Simulation summary

1. YMg2As2 in P-3m1, no. 164: r²SCAN E_form -1.0 eV per atom
2. C12H19NO6 in P21: r²SCAN+rVV10 E_form -0.3 eV per atom
3. MgMn4Sn6 in I-42m, no. 121: r²SCAN E_form 0.1 eV per atom
4. TiMnCoSi in F-43m, no. 216: r²SCAN E_form -0.5 eV per atom
5. NiRuTe4 in P21/c, no. 14: r²SCAN E_form -0.3 eV per atom
6. Li3CeNp2S6 in C2/m, no. 12: r²SCAN E_form -2.0 eV per atom
7. FeNbS5 in P21/m, no. 11: r²SCAN+rVV10 E_form -0.7 eV per atom
8. ScPuO3 in Pnma, no. 62: r²SCAN E_form -3.6 eV per atom
9. CaPt2Al3 in C2/m, no. 12: r²SCAN E_form -1.0 eV per atom
10. C13H11ClF2N2O3 in P-1: r²SCAN+rVV10 E_form -0.3 eV per atom
11. SrRhAlSi2 in I-4m2, no. 119: r²SCAN E_form -0.7 eV per atom
12. Mg16TaAl12 in R3m, no. 160: r²SCAN E_form 0.0 eV per atom
13. Zn2SiAs3 in Imm2, no. 44: r²SCAN E_form -0.2 eV per atom
14. NpICl3 in P21/m: r²SCAN+rVV10 E_form -1.9 eV per atom
15. Ti4CoAg in P4/mmm, no. 123: r²SCAN E_form -0.2 eV per atom
16. ZnNiTiO4 in Imma, no. 74: r²SCAN+U E_form -2.3 eV per atom